Task: estimate the MACE-MPA-0+D3(BJ) (machine-learned potential) result for HP1-SiS2 (No. 14) (-2.4% [001] uniaxial strain).
Answer: E_strain 2.878 meV per atom and uniaxial stress (tension positive) -1.606 GPa

Q: What does r2SCAN give for Sr2SnO4 (P21/c) (+1.6% uniaxial strain along [010], other dimensions held)?
A: The E_strain is 1.841 meV per atom and the uniaxial stress (tension positive) is 2.495 GPa.

Task: estimate the MS0 result for CSi5 (No. 21) (biaxially strained by +1.5% in the (010) plane).
Answer: E_strain 5.487 meV per atom and mean in-plane normal stress in the tension-positive convention 3.541 GPa

Q: What does MACE-MPA-0 (machine-learned potential) give for NiVO4 (No. 12) (+1.5% [010] uniaxial strain)?
A: The E_strain is 1.596 meV per atom and the uniaxial stress (tension positive) is 2.883 GPa.

Q: What does MACE-MPA-0 (machine-learned potential) give for KTaO3 (No. 221) (+1% equibiaxial strain in (110), other strain components zero)?
A: The E_strain is 3.347 meV per atom and the mean in-plane normal stress in the tension-positive convention is 4.006 GPa.

Q: What does SevenNet-l3i5 (machine-learned potential) give for Ti6C3N2 (C2/m) (-3% biaxial strain in the (010) plane, other dimensions held)?
A: The E_strain is 34.69 meV per atom and the mean in-plane normal stress in the tension-positive convention is -18.08 GPa.

Task: estimate the MACE-MPA-0 (machine-learned potential) result for AgZnGaSe3 (No. 8) (+0.5% [010] uniaxial strain).
Answer: E_strain 0.095 meV per atom and uniaxial stress (tension positive) 0.244 GPa

Q: What does PBEsol give for In5AlGa2PAs7 (No. 6) (-4.5% equibiaxial strain in (100), other strain components zero)?
A: The E_strain is 52.25 meV per atom and the mean in-plane normal stress in the tension-positive convention is -7.904 GPa.

Q: What does PET-OMAD-S (machine-learned potential) give for TaRuCo2 (No. 123) (+1.2% [100] uniaxial strain)?
A: The E_strain is 1.266 meV per atom and the uniaxial stress (tension positive) is 2.663 GPa.

Q: What does PET-MAD-S 1.6 (machine-learned potential) give for CuInSn (No. 216) (+1% [100] uniaxial strain)?
A: The E_strain is 0.289 meV per atom and the uniaxial stress (tension positive) is 0.471 GPa.

Task: estimate the PET-MAD-S 1.6 (machine-learned potential) result for Ti3MoAl2 (Cmmm) (-3% biaxial strain in the (100) plane).
Answer: E_strain 23.78 meV per atom and mean in-plane normal stress in the tension-positive convention -8.485 GPa

Q: What does PBEsol give for D019 MoIr3 (biaxially strained by -1.5% in the (0001) plane)?
A: The E_strain is 16.03 meV per atom and the mean in-plane normal stress in the tension-positive convention is -12.42 GPa.